monoclinic zirconia, fluorine–silicon defect pair (FO–SiZr), charge 0, spin 1/2, on the O site with 4 Zr at a mean 2.21 Å, about C1 symmetry, nucleus: Zr with 7 O at 2.05 to 2.28 Å, 3.43 Å from the atom with the most spin by DD-PBE0 on HSE06 geometries (remark: this charge is never the stable one; the isotropic part lacks core polarization) → Zr-91 spin-dipolar hyperfine constant A_dip (A∥ = A_iso + 2A_dip) -1.20 MHz
ordered Hf0.5Zr0.5O2 in Pc, fluorine–tungsten defect pair (FO–WHf), polar orthorhombic phase, Hf and Zr in alternate (001) planes, charge 0, spin 3/2, on the O site with 2 Hf and 1 Zr at a mean 2.11 Å, about C1 symmetry, nucleus: Zr with 7 O at 2.04 to 2.29 Å, 3.42 Å from the atom with the most spin by HSE06 hybrid DFT (remark: hardly checked against measurements for such a metal; the isotropic part lacks core polarization) → Zr-91 spin-dipolar hyperfine constant A_dip (A∥ = A_iso + 2A_dip) -0.31 MHz